zinc-blende SiGe [F-43m], vacancy of Si next to interstitial H, an ordered alloy, charge -1, C3v symmetry | RPBE at r²SCAN's lattice (remark: the ground state's spin is unsure; another spin is lower in r2SCAN) | defect bond length d_H-Ge from a single-k-point calculation in the 64-site supercell 1.552 angstrom
germanium (Ge), In_{Ge}-H_{i} complex, experimental lattice parameters, charge state 0, Cs symmetry | HSE06 hybrid DFT (remark: the cell may be too small) | defect bond length d_H-Ge from a single-k-point calculation in the 64-site supercell 1.567 angstrom